Calculated properties

1. Ba2Lu2O5 in Ima2: r2SCAN with independent particles and HSE06's gap Abbe number Vd 38.2, difference in optical absorption threshold between polarizations 0.91 eV, high-frequency dielectric constant ε∞ in the independent-particle approximation 3.61, photovoltaic efficiency limit for an absorber thickness of 500 nm 0.0 %, absorption coefficient at 589 nm 0.00 per μm
2. iron aluminate in I41/amd: r2SCAN+U calculated minimum vertical gap between the valence and conduction bands 2.97 eV
3. CaIr2Ga2 in Fddd: r²SCAN ρ_calc 9.70 g cm⁻³, energy above the lowest-energy combination of other phases -31 meV per atom, cohesion energy 5.06 eV/atom, DOS(EF) 0.07 per eV per atom
4. trirutile-type nickel tantalate: r2SCAN+U minimum optical phonon frequency at q = 0 28 cm⁻¹
5. BaPd2Zn2 in Fddd: phonons alone in r2SCAN, at 300 K electronic mean free path ℓ at T = 300 K from r²SCAN, with any spin–orbit coupling correction included 5.8 nm, phonon-limited electrical resistivity at 300 K 41.86 micro-ohm cm
6. CuMn3Br8 in C2/m: r2SCAN+U+rVV10 (remark: the magnetic order is undecided) net magnetization 0.33 μB/atom
7. CaBr2·2H2O in C2/m: r2SCAN+rVV10 heat of formation -1.50 eV/atom
8. Ga2Ge2O7 in P21/c: an optimally tuned hybrid (PBE-based, with a spin-orbit correction) calculated smallest vertical gap minus fundamental gap at the optimally tuned hybrid level 0.00 eV
9. Sc2CoSi2 in C2/m: r²SCAN G 84 GPa, Young's modulus (Y) 205 GPa
10. ordered In0.5Al0.5Se(100) slab in I4/mcm: r²SCAN surface energy per unit area 0.15 J m-2
11. LiTiSi2O6 pyroxene: r2SCAN with the gap of HSE06, with independent particles imaginary part of the film's refractive index at 193 nm 0.00, index of refraction of the film at 193 nm 1.88
12. Li5Au6Ge in Immm: r2SCAN, intrinsic part, bands filled at 300 K r2SCAN spin Hall conductivity with spin polarization parallel to the spin current 104 ħ/e S/cm, spin Hall conductivity σSH from the r2SCAN meta-GGA 321 ħ/e S/cm
13. ordered Mg0.5Hg0.5Se in I-42d: HSEsol calculated minimum vertical gap between the valence and conduction bands 1.62 eV, calculated energy gap including spin-orbit interaction 1.50 eV, ρ_calc 5.88 g cm⁻³, energy above the lowest-energy combination of other phases 23 meV per atom
14. Ti2PtGa(100) slab in I4/mmm: r²SCAN surface energy per unit area 1.72 J m-2
15. Ta2Mo2C3(31-1) slab in C2/m: r²SCAN E_vac − EF 3.89 eV
16. hexagonal Sm(OH)3: r2SCAN+rVV10 cell volume per atom 9.0 Å^3/atom
17. Na5SiAs3 in P21/c: phonons at Γ and the response to a field (r2SCAN) εs (AMSET input) 15.7, effective polar phonon energy 20 meV
18. ordered Mg0.2Zn0.8O in P3m1: r²SCAN κL along a at 300 K (BTE, r2SCAN) 35.90 W/mK, lattice thermal conductivity along the b axis at 300 K (BTE, r2SCAN) 35.90 W/mK, r2SCAN BTE lattice thermal conductivity along c at 300 K 19.11 W/mK, phonon mean free path at which the normalized cumulative κL reaches 0.5 (BTE with r2SCAN, T = 300 K) 78.6 nm, average lattice thermal conductivity κL at 300 K without isotope scattering (Boltzmann transport equation, r2SCAN) 33.19 W/mK, r2SCAN BTE 4ph share of heat-carrying phonon scattering at T = 300 K 9.0 %
19. Zn3N2 in Ia-3: HSE heat of formation 0.06 eV/atom [experiment: formation enthalpy -23 kJ/mol (cubic)]
20. MgZn2S3 in Cmc21: G0W0 with spin-orbit coupling calculated E_gap 4.37 eV
21. zinc pyrovanadate in P21/c: r²SCAN heat of formation -2.23 eV/atom
22. CaAg2Ga in Pnma: r²SCAN r.m.s. velocity on the Fermi surface 4.55 10⁵ m/s, intraband plasma frequency for a-axis polarisation 2.09 eV, b-axis plasma energy ħω_p 3.54 eV, plasma frequency ωp along c 2.79 eV
23. ScTi2N2 in Immm: anisotropic Eliashberg theory in r2SCAN anisotropic Migdal–Eliashberg critical temperature Tc calculated with r²SCAN 5.1 K
24. YZrSb in I4/mmm, (001) surface: r²SCAN E_vac − EF 2.41 eV